Calculated properties

Ag on Al's site in TiAl3 (space group I4/mmm) (the lowest of the inequivalent sites) was studied in PBEsol on r2SCAN geometries (remark: not checked against measurements), where its heat of solution of silver (references: bulk Ag and bulk Al) equals 0.89 eV.

Within binary-encounter-Bethe (BEB) theory on Hartree-Fock orbitals with an ωB97M-V threshold, gaseous WMe4 (name: tetramethyltungsten) (remark: not checked against measurements; Hartree-Fock's electronic state may differ from DFT's) is found to have an electron-impact ionisation rate coefficient for Maxwellian electrons at kT = 2 eV of 9.9e-16 m³/s, an electron-impact ionisation rate coefficient for Maxwellian electrons at kT = 3 eV of 5.5e-15 m³/s, an electron-impact ionisation rate coefficient for Maxwellian electrons at kT = 5 eV of 2.9e-14 m³/s and an electron-impact ionisation rate coefficient for Maxwellian electrons at kT = 10 eV of 1.4e-13 m³/s.